DFT results

| compound | space group | case | method | remark | result |
|---|---|---|---|---|---|
| AlGaO3 | R-3 | under biaxial strain of +3% in the (0001) plane | DFT (LDA) | doubtful | harmonic average of the effective mass of holes over crystal directions 1.462 m_0 |
| Li2Be2AsSb | P-6m2 | - | PBE+D3(BJ) | - | harmonic average of the effective mass of holes over crystal directions 0.316 m_0 |
| YSc2Ga3N6 | P3m1 | - | DFT (LDA) | - | harmonic average of the effective mass of holes over crystal directions 0.635 m_0 |
| GeSi2O6 | C2 | +2% biaxial strain in (001), no Poisson relaxation | DFT (PBE) | doubtful | harmonic average of the effective mass of holes over crystal directions 3.640 m_0 |
| BaSrHfZrO6 | F-43m | - | LAK | - | harmonic average of the effective mass of holes over crystal directions 1.304 m_0 |
| P-gold(I) bromide | - | under biaxial strain of +1.2% in the (001) plane | PBE+D3(BJ) | - | harmonic average of the effective mass of holes over crystal directions 0.675 m_0; elastic strain energy 0.569 meV per atom; average in-plane stress (tensile positive) 0.284 GPa |
| Al4SeS3 | P-6m2 | - | DFT (r2SCAN) | - | harmonic average of the effective mass of holes over crystal directions 0.580 m_0 |
| Ga3AlP4 | Cm | - | DFT (r2SCAN) | - | harmonic average of the effective mass of holes over crystal directions 0.258 m_0 |
| Ba4PdO6 | R-3c | under biaxial strain of +2.4% in the (10-10) plane | LAK | - | harmonic average of the effective mass of holes over crystal directions 1.530 m_0; elastic strain energy 8.527 meV per atom; average in-plane stress (tensile positive) 3.292 GPa |
| wurtzite boron phosphide | - | - | DFT (LDA) | - | harmonic average of the effective mass of holes over crystal directions 0.375 m_0 |
| InGa3Se3S | P3m1 | +0.5% [0001] uniaxial strain | DFT (LDA) | - | harmonic average of the effective mass of holes over crystal directions 0.220 m_0; elastic strain energy 0.015 meV per atom; uniaxial stress (tension positive) 0.171 GPa |
| paraelectric lithium tantalate | - | - | DFT (LDA) | - | harmonic average of the effective mass of holes over crystal directions 1.612 m_0 |